Calculated properties

Crystal & Symmetry & Case & Functional & Result \\
\hline
YCu₂Al₃ & #191 & +3% shear strain between [0001] and [11-20] & MACE-MPA-0 (machine-learned potential) & frequency of the lowest Γ-point optical mode (negative values denote imaginary frequencies) 117.1 cm-1 \\
ZnIn₂ZrN₄ & #82 & on the lattice of ZnSc2ZrN4 & GGA-PBEsol & frequency of the lowest Γ-point optical mode (negative values denote imaginary frequencies) 123.9 cm-1 \\
AgSc₂AsSe₂ & #119 & +3% uniaxial strain along [100] & GGA-PBEsol & frequency of the lowest Γ-point optical mode (negative values denote imaginary frequencies) 19.73 cm-1; average electronic part of the relative permittivity 8.185; static refractive index n(0) averaged over directions 2.861 \\
Fe₂AlSi₂ & #164 & - & MACE-MPA-0 (machine-learned potential) & frequency of the lowest Γ-point optical mode (negative values denote imaginary frequencies) 162.1 cm-1 \\
Sn3NO4F3 & R3 & - & GGA-PBEsol & frequency of the lowest Γ-point optical mode (negative values denote imaginary frequencies) 46.06 cm-1; average electronic part of the relative permittivity 3.720; static refractive index n(0) averaged over directions 1.929 \\
Mg₃Hg₂Te₅ & #160 & - & HSEsol & frequency of the lowest Γ-point optical mode (negative values denote imaginary frequencies) 17.51 cm-1 \\
Cd₃Zn₄Se₇ & #160 & +1% biaxial strain in the (0001) plane & HSE & frequency of the lowest Γ-point optical mode (negative values denote imaginary frequencies) 22.91 cm-1 \\
CaMg₂Au₂ & #139 & - & HSE & frequency of the lowest Γ-point optical mode (negative values denote imaginary frequencies) 64.80 cm-1 \\